DFT results

Calculations on adsorbed CCHC(C)CHCCHC on Ru(10-11) with optB88-vdW//rev-vdW-DF2 (remark: the same calculation in rev-vdW-DF2 missed its lab check) yield a reaction energy of formation from gaseous CH4 and gaseous H2 of 7.25 eV.